PBEsol+DMFT at 600 K predicts that tetragonal FeAl2O4 (iron aluminate) (I41/amd, no. 141) has a magnetic-ion share of the DOS at whichever edge of that gap has the smaller share of 78 %.